{"compound": "Pt(MeCp)Me3 adsorbed on bare GaAs(110)", "system": "coverage 0.74 per nm², intact", "method": "r2SCAN+rVV10", "remark": "partly dissociated, with a bond stretched by over 18%", "shortest bond from adsorbate Pt to surface As [Å]": 2.56, "shortest bond from adsorbate C to surface Ga [Å]": 2.15, "largest change in Pt-C bond length on adsorption [Å]": 1.411, "largest change in C-C bond length on adsorption [Å]": -0.048, "largest change in C-H bond length on adsorption [Å]": 0.013}